transition-state theory on optB88-vdW//r2SCAN+rVV10 run on methylated amorphous SiO2 (a model of SiOCH), with 2.8 Si-CH3 and 1.4 OH per nm², reaction Ru(chd)(CO)3 → Ru(chd)(CO)2* + CO (Ru(chd)(CO)3 = tricarbonyl(1,3-cyclohexadiene)ruthenium) at a full inhibitor layer of acetic acid (bound by AcOH + OH* → C2H3O2* + H2O; 0.7 per nm²), 1.45 nm² cell, gas at 10 Pa (remark: not checked against measurements; an unconfirmed saddle; one patch of a glass that a learned potential made; the slab may have a lower form; with estimated vibrations) finished: log10 of the net rate per site in s⁻¹ at 150 °C, ignoring competing reactions = -9.5, log10 of the net rate per site in s⁻¹ at 250 °C, ignoring competing reactions = -7.8, log10 of the net rate per site in s⁻¹ at 350 °C, ignoring competing reactions = -6.6
transition-state theory on optB88-vdW//r2SCAN+rVV10 run on bare Ru(0001), reaction [C2H3O2]* + Hf(OtBu)4 → OtBu* + [C2H3O2]Hf(OtBu)3* (Hf(OtBu)4 = tetrakis(tert-butoxo)hafnium) at a full inhibitor layer of acetic acid (bound by AcOH → C2H3O2* + ½ H2; 7.6 per nm²), less one molecule per cell,, 1.57 nm² cell, gas at 10 Pa (remark: not checked against measurements; from a constrained structure, not a true saddle; its electronic state is in doubt; the final products' energy is unknown; with estimated vibrations) finished: log10 of the net rate per site in s⁻¹ at 150 °C, ignoring competing reactions = -49.4, log10 of the net rate per site in s⁻¹ at 250 °C, ignoring competing reactions = -41.0, log10 of the net rate per site in s⁻¹ at 350 °C, ignoring competing reactions = -35.2
transition-state theory on rev-vdW-DF2//r2SCAN+rVV10 run on bare Cu(111), reaction Hf(OtBu)4 → C16H35HfO4* + H* (by C-H scission; Hf(OtBu)4 = tetrakis(tert-butoxo)hafnium) at a full inhibitor layer of pyridine (bound by pyridine → C5H4N* + ½ H2; 4.7 per nm²), less one molecule per cell,, 1.48 nm² cell, gas at 10 Pa (remark: not checked against measurements; assumes that the H is carried off; with estimated vibrations) finished: log10 of the net rate per site in s⁻¹ at 150 °C, ignoring competing reactions = -17.1, log10 of the net rate per site in s⁻¹ at 250 °C, ignoring competing reactions = -14.9, log10 of the net rate per site in s⁻¹ at 350 °C, ignoring competing reactions = -13.4
transition-state theory on HSE06-D3(BJ)//r2SCAN+rVV10 run on bare Ge(100), with buckled dimers (p(2×2)), reaction GeCl4 → GeCl3* + Cl*, 1.28 nm² cell, gas at 10 Pa (remark: r2SCAN+rVV10 missed its lab check on sticking probabilities; a lower path may exist) finished: log10 of the net rate per site in s⁻¹ at 150 °C, ignoring competing reactions = 3.9, log10 of the net rate per site in s⁻¹ at 250 °C, ignoring competing reactions = 3.4, log10 of the net rate per site in s⁻¹ at 350 °C, ignoring competing reactions = 3.0, log10 of the net rate per site in s⁻¹ at 450 °C, ignoring competing reactions = 2.7
transition-state theory on r2SCAN+rVV10 run on a-HfO2 slab with 6.7 surface OH per nm², reaction O-H* + Hf(NMe2)4 → O-Hf(NMe2)3* + HNMe2 (Hf(NMe2)4 = tetrakis(dimethylamido)hafnium) at a full inhibitor layer of (diethylamino)trimethylsilane (bound by SiMe3(NEt2) + H* → SiC3H9* + C4H11N; 2.5 per nm²), 1.19 nm² cell, gas at 10 Pa (remark: not checked against measurements; a surface atom is drawn up, over an unknown barrier; one patch of a glass that a learned potential made; the top may be a constrained point on the way into the layer; with estimated vibrations) finished: log10 of the net rate per site in s⁻¹ at 150 °C, ignoring competing reactions = -14.4, log10 of the net rate per site in s⁻¹ at 250 °C, ignoring competing reactions = -12.7, log10 of the net rate per site in s⁻¹ at 350 °C, ignoring competing reactions = -11.5
transition-state theory on r2SCAN+rVV10 run on TiN(111) surface with 1 ML of NH at the lattice positions of the next N layer, reaction N-H* + Hf(NMe2)4 → N-Hf(NMe2)3* + HNMe2 (Hf(NMe2)4 = tetrakis(dimethylamido)hafnium), 0.93 nm² cell, gas at 10 Pa (remark: this method missed its lab check on sticking probabilities; crowded by its periodic images; includes a surface proton's move) finished: log10 of the net rate per site in s⁻¹ at 150 °C, ignoring competing reactions = -3.1, log10 of the net rate per site in s⁻¹ at 250 °C, ignoring competing reactions = -3.5, log10 of the net rate per site in s⁻¹ at 350 °C, ignoring competing reactions = -3.7, log10 of the net rate per site in s⁻¹ at 450 °C, ignoring competing reactions = -3.8
transition-state theory on r2SCAN+rVV10 run on clean W(110), reaction Al(iBu)3 → C12H26Al* + H* (by C-H scission; Al(iBu)3 = triisobutylaluminium), 1.48 nm² cell, gas at 10 Pa (remark: this method missed its lab check on sticking probabilities; with estimated vibrations) finished: log10 of the net rate per site in s⁻¹ at 150 °C, ignoring competing reactions = 4.3, log10 of the net rate per site in s⁻¹ at 250 °C, ignoring competing reactions = 4.2, log10 of the net rate per site in s⁻¹ at 350 °C, ignoring competing reactions = 4.2, log10 of the net rate per site in s⁻¹ at 450 °C, ignoring competing reactions = 4.1
transition-state theory on HSE06-D3(BJ)//r2SCAN+rVV10 run on amorphous Si3N4 with 4.3 NH2 and 4.3 NH per nm², reaction RuCpEt(CO)2 → Ru(C5H5)Et(CO)* + CO (RuCpEt(CO)2 = dicarbonyl(cyclopentadienyl)(ethyl)ruthenium), 1.16 nm² cell, gas at 10 Pa (remark: r2SCAN+rVV10 missed its lab check on sticking probabilities; an approximate top, which may be no true saddle; its edge-sharing tetrahedra may be unusually reactive; one patch of a glass that a learned potential made; the slab has a lower form; with estimated vibrations) finished: log10 of the net rate per site in s⁻¹ at 150 °C, ignoring competing reactions = -16.9, log10 of the net rate per site in s⁻¹ at 250 °C, ignoring competing reactions = -13.8, log10 of the net rate per site in s⁻¹ at 350 °C, ignoring competing reactions = -11.6, log10 of the net rate per site in s⁻¹ at 450 °C, ignoring competing reactions = -10.1
transition-state theory on r2SCAN+rVV10 run on a-Al2O3 slab with 7.2 surface OH per nm², reaction OH* + CF3COOH → O2CCF3* + H2O, 1.11 nm² cell, gas at 10 Pa (remark: this method missed its lab check on sticking probabilities; no saddle was found; one patch of a glass that a learned potential made; the slab has a lower form; with estimated vibrations) finished: log10 of the net rate per site in s⁻¹ at 150 °C, ignoring competing reactions = 2.2, log10 of the net rate per site in s⁻¹ at 250 °C, ignoring competing reactions = 2.1, log10 of the net rate per site in s⁻¹ at 350 °C, ignoring competing reactions = 2.0, log10 of the net rate per site in s⁻¹ at 450 °C, ignoring competing reactions = 2.0
transition-state theory on optB88-vdW//r2SCAN+rVV10 run on hydroxylated monoclinic ZrO2 (-111) surface with a bridging OH density of 4.5 nm⁻², reaction [C6H5N]H* + MoO2Cl2 → [C6H5N]MoO2Cl* + HCl at a full inhibitor layer of aniline (bound by aniline + OH* → C6H6N* + H2O; 2.3 per nm²), less one molecule per cell,, 1.33 nm² cell, gas at 10 Pa (remark: not checked against measurements; an upper limit; with estimated vibrations) finished: log10 of the net rate per site in s⁻¹ at 250 °C, ignoring competing reactions = 4.2, log10 of the net rate per site in s⁻¹ at 400 °C, ignoring competing reactions = 4.2, log10 of the net rate per site in s⁻¹ at 550 °C, ignoring competing reactions = 4.1
transition-state theory on ωB97M-V//r2SCAN+rVV10 run on a-Ta2O5 slab with 4.7 surface OH per nm², reaction [C2H3O2]* + MoO2Cl2 → Cl* + [C2H3O2]MoO2Cl* at a full inhibitor layer of acetic acid (bound by AcOH + OH* → C2H3O2* + H2O; 3.9 per nm²), 1.27 nm² cell, gas at 10 Pa (remark: not checked against measurements; a lower path may exist; from a constrained structure, not a true saddle; in the adsorbed product the ligand only bridges to the surface; one patch of a glass that a learned potential made; the product can fall back, so it assumes a further step that takes 1 s; the reference layer relaxed to a lower form; the slab has a lower form; the top may be a constrained point on the way into the layer; with estimated vibrations) finished: log10 of the net rate per site in s⁻¹ at 250 °C, ignoring competing reactions = -5.0, log10 of the net rate per site in s⁻¹ at 400 °C, ignoring competing reactions = -7.2, log10 of the net rate per site in s⁻¹ at 550 °C, ignoring competing reactions = -8.6
transition-state theory on r2SCAN+rVV10 run on clean Mo(110), reaction C4H10O3P* → C4H9* + HO3P* at a full inhibitor layer of butylphosphonic acid (bound by BuPO3H2 → PC4H10O3* + ½ H2; 5.9 per nm²), 1.54 nm² cell (remark: this method missed its lab check on layers' densities and losses; a lower path may exist; a structure isn't fully relaxed; faster ways of decomposing weren't searched; other bonds change too; the product can fall back, so it assumes a further step that takes 1 s; the products may lie far above their lowest places; with estimated vibrations) finished: log10 of the net rate per site in s⁻¹ at 150 °C, ignoring competing reactions = -64.7, log10 of the net rate per site in s⁻¹ at 250 °C, ignoring competing reactions = -52.3, log10 of the net rate per site in s⁻¹ at 350 °C, ignoring competing reactions = -43.9, log10 of the net rate per site in s⁻¹ at 450 °C, ignoring competing reactions = -37.9